crystal, symmetry, case, functional, remark, result
rhombohedral Ir9Ce2La, R3m, -, DFT (PBEsol), -, ΔHf -0.5 eV per atom
cubic ordered Cd0.25Hg0.75S, P-43m, -, DFT (PBE), -, ΔH_mix relative to HgS (F-43m) and CdS (F-43m) -2.142 meV/atom
monoclinic MgP2SnS6, C2, "two-dimensional crystal, 1 layer", r²SCAN+rVV10, -, average electron effective mass 0.67 m0
tetragonal hafnium dihydride, -, -, PBE+SOC, -, electronic density of states near the Fermi level (within about 0.2 eV) 0.168 states/eV per atom
tetragonal AuPtTi2, P4/mmm, "neutral Pt on the Ti site (Pt(Ti)), 32-atom cell, from the pure elements", DFT (PBEsol), -, formation enthalpy 0.1 eV
monoclinic SnGeSb4Se8, C2/m, "two-dimensional crystal, 1 layer", rVV10, -, ΔHf -0.2 eV per atom
Ni4Al3Sn, Im-3m, "neutral Al-on-Ni antisite, 32-atom cell, from the pure elements", r2SCAN meta-GGA, doubtful, formation enthalpy 2.0 eV
orthorhombic PbTlPS4, Pnma, "Si-on-P substitution (Si(P)), 1 in 4", DFT (PBE), doubtful, total spin magnetic moment of the cell 0.000 μ_B; maximum atom-resolved spin moment 0.000 μ_B